## gas-phase dissociative electron attachment e⁻ + SiMe2(NHMe) → SiMe(NHMe) + CH3⁻
r²SCAN-D4//ωB97X-D3(BJ) results
remark: not checked against measurements
0 K thermochemical limit for the reaction: 2.22 eV

## gas-phase dissociative electron attachment e⁻ + Fe(C2Me2)(CO)3 → Fe(CO)3⁻ + MeC≡CMe, C2Me2: 2-butyne
B2GP-PLYP-D3(BJ)//ωB97X-D3(BJ) results
remark: not checked against measurements; the double hybrid and the other functionals disagree; a ground state's spin is unsure; spin-contaminated
0 K thermochemical limit for the reaction: 1.44 eV

## the gas-phase dissociative electron attachment e⁻ + ZrCp2Cl2 → ZrCp2Cl⁻ + Cl
ωB97M-V//ωB97X-D3(BJ) results
remark: not checked against measurements; a ground state's spin is unsure
0 K thermochemical limit for the reaction: 3.88 eV

## gas-phase dissociative ionization e⁻ + SiMe2I → SiMeI + CH3⁺ + 2 e⁻
CCSD(T)//ωB97X-D3(BJ) results
remark: not checked against measurements
0 K thermochemical limit for the reaction: 12.17 eV